Calculated properties

crystal, system, functional, remark, result
α-cristobalite SiO2 (101) with a trimethylsiloxy grafting density of 2.4 nm⁻² and a surface OH density of 2.4 nm⁻², "C atom (in a molecule with no bond to the surface; bonded to 3 H and C) of intact adsorbed BuNH2, coverage 0.61 per nm²", r²SCAN+rVV10, one of several forms of this termination, bond length C-H 1.09 Å; bond length C-C 1.52 Å; height above the adsorbate-free surface's top heavy atom 2.1 Å
clean (0001) surface of ruthenium, "band of the skeletal bend at C bonded to O and Ru (mixed with the skeletal bend at Ru bonded to C and 9 Ru; 2 modes per cell) at the reacting site before the step W(CO)5* → W(CO)4* + CO* (earlier: W(CO)6 dissociates at its bond to CO), 1.0 nm² cell", r²SCAN+rVV10, -, share of the named motion in the band 71 %
otherwise H-covered Si(001)-2×1, "band of the antisymmetric Ge-H stretch of GeH2 bonded to Ge and Si (one mode per cell) at the reacting site after the step Ge2H6(g) → Ge2H5* + H* (at the two atoms of one dimer (bare Si and bare Si)), 2.4 nm² cell", GGA-PBEsol, the product may have lower forms, harmonic wavenumber 2059 cm-1
ligand redistribution MoO2I2(g) + SiCl4(g) → MoO2ClI(g) + SiCl3I(g), -, PBE0-D3(BJ)//ωB97X-D3(BJ), not checked against measurements, reaction enthalpy at 298 K 19.4 kJ/mol
intermediate along the aqueous pathway breaking the Si–N bond of the Si3N4 model cluster Si(NH2)3-NH2 with HF, "6 further explicit waters, etchant at 1 mol/L, associative path; at this point: adduct", ωB97M-V/SMD//B3LYP-D4, -, Si-N Wiberg bond order (bond to the leaving group) 0.42; intrinsic atomic orbital charge on the central Si 1.77 e; intrinsic atomic orbital charge on the leaving N -0.78 e; Si-F Wiberg bond order (new bond) 0.48
(110) surface of tungsten with a 2×1 superstructure of oxygen in threefold hollows at half-monolayer coverage, "surface W atom (bonded to O and 10 W, and to Cl of the adsorbate; 1.1 Å below the adsorbate-free surface's top heavy atom; one of 4 alike) beside the adsorbed product of the step TiCl4 → TiCl3* + Cl*, coverage 0.88 per nm²", r²SCAN on r²SCAN+rVV10 geometries, the product may have lower forms, "Bader charge of W (ground state) 0.33 e; Bader charge of W (with the core hole, counting its charge) -0.23 e; range of the initial-state W 4f7/2 shifts over the like atoms (highest less lowest) 0.26 eV"
"aqueous conversion of [Hf(C6H5O)(OH)3(H2O)2] (distorted octahedral, singlet, ligand bound by 1 phenolic O) to [Hf(C6H5O)(OH)3(H2O)3] (pentagonal bipyramidal, singlet, ligand bound by 1 phenolic O)", "balanced by liquid water; ligand, in any protonation state: phenolate", LC-ωPBE-D3(BJ)/SMD//B3LYP-D4 with no outer waters, not checked against measurements, standard Gibbs energy change at 25 °C 30.2 kJ/mol
hydroxylated α-Al2O3(0001) slab bearing 15.3 bridging OH per square nanometer of surface, "band of the rock of CH3 bonded to Al (mixed with the bend of OH bonded to two Al; the lower in wavenumber of 2 such; one mode per cell) at the reacting site after the step O-SiMe3* + AlMe3 → O-AlMe2* + SiMe4 (earlier: SiMe3(NMe2) binds at O-H and loses NMe2 as HNMe2), 1.4 nm² cell", rev-vdW-DF2, "such values missed their lab check in r2SCAN+rVV10; the product may have lower forms; less sure, as it couples to atoms that were held", harmonic wavenumber 625 cm-1